We ran PBEsol on r2SCAN geometries on Al on Ti's site (in the electrode's outer plane; nearest its centre are Al at 0.0 Å, O at 1.8 Å and C at 2.1 Å) in a stack of m-phase HfO2(001) contacted on both sides by Ti3AlC(001) (remark: atoms' shifts narrowly missed their lab check; one small model of the interface; the stack's own moments are left out) and found that its initial-state contribution to the defect-induced Ti 2p binding-energy shift ΔEB, averaged over 2 atoms at a distance of 2.9 Å from the defect center is 0.01 eV, its defect-induced Al 2p core-level binding-energy shift without final-state effects, for an individual atom 3.0 Å from the defect centre is -0.03 eV, its defect-induced Hf 4f core-level binding-energy shift without final-state effects, for an individual atom 3.3 Å from the defect centre is 0.02 eV, its defect-induced Hf 4f core-level binding-energy shift without final-state effects, for an individual atom 3.4 Å from the defect centre is 0.05 eV, its defect-induced O 1s core-level binding-energy shift without final-state effects, for an individual atom 3.5 Å from the defect centre is 0.04 eV and its defect-induced Ti 2p core-level binding-energy shift without final-state effects, for an individual atom 3.8 Å from the defect centre is -0.03 eV.